Calculated properties

compound, case, functional, remark, result
rock-salt MgO with 4 Be for Mg in 16 formula units, "one quasi-random cell, (111) film clamped to the lattice of NbN, space group P1", r2SCAN+rVV10, not checked against measurements; the rock-salt cell is probably only metastable; the rock-salt cell is far from its ideal form; for one orientation of the dopants, mean Be–X distance (X = bonded atom) 1.675 Å; shortest Be bond length 1.572 Å; ECN of Be 3.6; maximum beryllium offset with respect to its site in the ideal structure 1.14 Å; mean Mg–X distance (X = bonded atom) 1.980 Å; shortest Mg bond length 1.899 Å
the 180° domain wall on (21-30) in wurtzite BeO, "an IDB* with a kink every 2½ cells, whose step moves those kinks", r2SCAN+rVV10, -, mean Be bond length inside a domain 1.643 Å; d_mean(Be) at the domain wall 1.635 Å; mean Be bond length at the transition state for domain-wall motion 1.633 Å